Simulation summary

Ta2AlC MAX phase (P63/mmc) / r2SCAN+D3 (remark: the same as without the splitting, since it is a metal in r²SCAN+D3) / highest phonon at Γ with LO-TO splitting: 675 cm⁻¹
caesium sulphate (Pnma, no. 62) / r2SCAN, harmonic / highest phonon at Γ with LO-TO splitting: 1152 cm⁻¹